Calculations on InBAlAs₃ (#8) with r²SCAN yield a hole mass (harmonic mean over directions) of 0.165 m_e.
Calculations on MoCo₂Al (#123) (lattice fixed to that of TiCo₂Al) with r²SCAN yield an elastic constant C12 of 103.7 GPa, an elastic constant C13 of 191.8 GPa, an elastic constant C33 of 334.1 GPa, an elastic constant C44 of 131.4 GPa, a largest spin moment on one atom of 1.334 μB and a Poisson's ratio (Hill average) of 0.301.
With GGA-PBEsol, we obtain for Ag₃Ga₄ (#139) a formation energy of -0.01 eV per atom.
Calculations on Mg₂ZnO₃ (#164) ((0001) plane strained biaxially by +3%, remaining dimensions unchanged) with revTPSS yield an energy relative to the unstrained cell of 17.68 meV/atom and a mean in-plane stress, positive in tension of 10.87 GPa.
With MACE-MPA-0 (machine-learned potential), we obtain for Heusler Cu₂CoSn (under an applied pressure of 4 GPa) a volume of 13.5 Å³ per atom.
Calculations on iridium (#227) with r²SCAN yield a density of states within about 0.2 eV of the Fermi level of 1.713 states/eV per atom.
With GGA-PBE, we obtain for a two-dimensional structure of ordered Zr₀.₅Ti₀.₅SnS₄ (-3% equibiaxial in-plane strain) a mean distance to the nearest neighbour of 2.490 Å, a height between the outermost atoms of 3.073 Å, a shortest distance from S to its first shell of neighbours of 2.441 Å and a longest distance from S to its first shell of neighbours of 2.606 Å.
With AM05, we obtain for hafnium monosilicide (#65) (starting from the Amm2 structure) a density of states within about 0.4 eV of the Fermi level of 0.521 states/eV per atom.
With PET-OMat-S (machine-learned potential), we obtain for ZrNbCN (#25) a shear modulus (Hill average) of 99.75 GPa, a Young's modulus (Hill average) of 260.5 GPa, a Poisson's ratio (Hill average) of 0.306, a longitudinal speed of sound in a polycrystal of 7.062 km/s, a transverse speed of sound in a polycrystal of 3.735 km/s and an elastic Debye temperature of 540.0 K.
With LDA, we obtain for ordered Hf₀.₅Zr₀.₅SiO₄ (#119) ((001) biaxial strain, ε = +3%) a theoretical band gap of 4.60 eV.
Calculations on Sr₃HfF₁₀ (#47) with SevenNet-0 (machine-learned potential) (remark: without LO-TO splitting) yield a highest zone-center phonon frequency of 525 cm⁻¹.
With GGA-PBEsol, we obtain for Cd₆S₅Te (#156) ((0001) biaxial strain, ε = -0.75%) a volume of 26.0 Å³ per atom.
Calculations on Li₃CrS₄ (#215) with r²SCAN yield a net magnetic moment of 0.12 μB per atom.
With SCAN, we obtain for Pb₃HfTi₂O₉ (#25) (remark: doubtful) a hole mass (harmonic mean over directions) of 0.527 m_e.
With GGA-PBE, we obtain for TiTa₃Co₈ (#156) (under uniaxial strain of +1.5% in the [0001] direction, other dimensions fixed) a density of states within about 0.4 eV of the Fermi level of 1.387 states/eV per atom.
With PBE+D3(BJ), we obtain for Mo2S2SeTe (P3m1) (+3% biaxial strain in the (0001) plane, other dimensions held) (remark: doubtful: the gap is so narrow that the bands may be crossed or inverted) a theoretical band gap of 0.14 eV.
With GGA-PBEsol, we obtain for Ti₅CN₄ (#87) (lattice fixed to that of Hf₅CN₄) a theoretical band gap of 0.00 eV.
With rev-vdW-DF2, we obtain for CsGeFI2 (P4/mmm) a hole mass (harmonic mean over directions) of 0.093 m_e.
Calculations on CoIrCuAl (I-4m2) with WC yield a net magnetic moment of 0.41 μB per atom.
Calculations on LiBaGaP2 (I-4m2) (+2% uniaxial strain along [001]) with GGA-PBEsol yield a mean transverse strain of -0.414 %.
With r²SCAN, we obtain for Rb4K2Co2O5 (C2/m) a largest spin moment on one atom of 2.460 μB.
With SevenNet-l3i5+D3(BJ) (machine-learned potential), we obtain for ordered PbHf₀.₅Zr₀.₅O₃ (#99) ((110) plane strained biaxially by +1.6%, remaining dimensions unchanged) an energy relative to the unstrained cell of 6.865 meV/atom and a mean in-plane stress, positive in tension of 4.455 GPa.
Calculations on ordered Na₀.₅Li₀.₅GaSe₂ (#20) with r²SCAN yield a volume of 25.9 Å³ per atom.
Calculations on wurtzite zinc monoxide (#186) with r²SCAN yield a formation energy of -1.63 eV per atom. Experimentally, it has a formation enthalpy of -348.28 kJ/mol (zincite, 298 K).